Computed values

| Formula | System | Method | Remark | Co-C distance at the transition state (a bond that the reaction breaks) [Å] | Lower bound on the transition state's imaginary frequency [cm-1] |
|---|---|---|---|---|---|
| bare Ru(0001) | reaction Co(C5H5)(CO)* → Co(C5H5)* + CO* (further dissociation; following CoCp(CO)2 → Co(C5H5)(CO)* + CO*; the grafted Co is bonded to three Ru of the surface), 1.01 nm² cell | r²SCAN+rVV10 | a structure isn't fully relaxed | 2.29 | 79 |